## TaC (tantalum carbide) in No. 189
rSCAN results
density of states N(E) averaged over approximately EF ± 0.4 eV: 0.514 states/eV per atom

## intermetallic Fe5Ni3Ir3Ga in No. 5
HSE06 results
density of states N(E) averaged over approximately EF ± 0.4 eV: 0.396 states/eV per atom
spin polarization around the Fermi energy: -27.74 %
largest on-site spin moment: 3.367 Bohr magnetons

## SrNb5O8 (strontium niobium oxide) in No. 83
optB86b-vdW results
density of states N(E) averaged over approximately EF ± 0.4 eV: 0.205 states/eV per atom

## SnGeSi10 in No. 25, substitutional phosphorus on the silicon site (site 8 of 10), 1 of 20 replaced
rSCAN results
remark: doubtful
M_tot per cell: 0.117 Bohr magnetons
largest on-site spin moment: 0.012 Bohr magnetons

## Ag3Cu7 in P4/mmm, (101) surface, 11.2 Å film
r2SCAN results
remark: doubtful
density of states N(E) averaged over approximately EF ± 0.2 eV: 0.261 states/eV per atom

## TiMo2Al2, (100) film, about 10 Å thick (on the ordered crystal's own axes), with Ge for the outermost Al
BEEF-vdW results
density of states N(E) averaged over approximately EF ± 0.2 eV: 0.780 states/eV per atom

## Mg2AgInSe4 (magnesium silver indium selenide) in No. 8, (010) facet, 4.3 Å thick layer
PBEsol results
IP: 5.76 eV

## BaAg2Al in P63/mmc
r2SCAN results
density of states N(E) averaged over approximately EF ± 0.4 eV: 0.517 states/eV per atom

## Mg5BeNiO8 in Immm
HSE06 results
remark: doubtful: the cell and its end members may not have kept one structure
enthalpy of mixing ΔH_mix from the Fm-3m end members Mg6NiO8 and Be6NiO8: 48.65 meV/atom

## SnGe8Si3 in No. 1, substitutional aluminum on the germanium site (site 6 of 8), 1 of 16 replaced
PET-OMAD-S (machine-learned potential) results
substitutional energy: 0.33 eV

## VO2 (vanadium oxide) in No. 87, (100) facet, 15.0 Å thick layer
PBEsol results
surface energy γ: 0.53 J/m2

## B7N4P3 in No. 8, nanosheet, number of layers: 2
rVV10 results
cleavage energy Ecl: 0.43 J/m2